Simulation summary

Calculations on the band of the Si-O stretch of OH bonded to Si (mixed with the bend of OH bonded to Si; motion of the slab's own bonds; 4 modes per cell) at the reacting site before the step O-H* + SiH2I2 → O-SiH2I* + HI on alpha-cristobalite SiO2 (101) surface carrying 4.9 × 10¹⁴ single silanols/cm² (slab model with a cell area of 1.6 nm²) with DFT (PBEsol) yield an average length of the stretching bonds of 1.641 Å. Calculations on the band of the symmetric Si-H stretch of SiH2 bonded to C and Ge (one mode per cell) at the reacting site after the step SiH3CH3(g) → SiH2CH3* + H* (at neighbouring atoms of two dimers in one row (bare Ge and bare Ge)) on clean Si(001)-2×1 (2.4 nm² cell) with r²SCAN+rVV10 (remark: the product may have lower forms) yield an average length of the stretching bonds of 1.485 Å and a k∥ (Cartesian, interatomic, along the bond) of 16.6 eV/Å².